crystal, space group, system, theory, remark, effective mass of electrons [m0]
rutile hafnium dioxide, -, -, WC, -, 0.71
Sc2AlInN4, Imma, Imma order with 62% unlike pairs, rev-vdW-DF2, -, 0.39
Cs3As, Fm-3m, -, r2SCAN, -, 0.30
ZrHf3O8, Cmmm, +1.8% shear strain between [001] and [100], PBE, -, 0.87
ordered Hg₀.₅Zn₀.₅S, #3, [001] axis strained uniaxially by -1.2%, PBEsol, -, 0.13
InBAl2As4, Pm, -, PBEsol, doubtful, 0.26
Zn2GaAl3O8, Cm, -2% uniaxial strain along [001], vdW-DF-C09, -, 0.29
MgCdTe2, R3m, -0.75% biaxial strain in the (0001) plane, PBEsol, -, 0.11